Gd2OSeF2 in P63/m, #176 by DFT (r2SCAN) (remark: the magnetic order is undecided) → net magnetic moment μ 0.00 μ_B/atom